Calculated properties

Crystal, Space group, Theory, Site moments without the 4f moments of Dy (Ce) [μB]
K4CeDy3S8, R-3m, r2SCAN+rVV10, 0.99